First-principles data

[N12] ordered CdS0.75Te0.25 (Cm): θD^el = 203.6 K
[PET-OMAD-S (machine-learned potential)] 2H-gold: θD^el = 153.1 K; vs expt.: Au (Fm-3m): Debye temperature 164 K (calorimetric, low temperature)
[GGA-PBEsol] Cs2TeO4 (I4/mmm) (remark: doubtful: it relaxed to a cell whose proportions differ from the given one's by over 8%): θD^el = 277.3 K
[GGA-PBEsol] Sr6AgN (C2/m): θD^el = 164.3 K
[PET-MAD-S 1.6 (machine-learned potential)] Al4N3P (Pmm2): θD^el = 794.9 K
[HSEsol] ZrPtO4 (I41md): θD^el = 481.8 K
[HISS] CaYIr2Ga (Imm2): θD^el = 274.5 K
[r²SCAN] WPt2Al (P4/mmm): θD^el = 331.9 K
[GGA-PBEsol] YAlCO (P63mc): θD^el = 666.8 K
[GGA-PBEsol] BaAgBiSe3 (P21/m): θD^el = 192.8 K
[HISS] K6Ag2IBr3 (C2): θD^el = 142.3 K
[LDA] Sc2Se3 (R-3c): θD^el = 302.2 K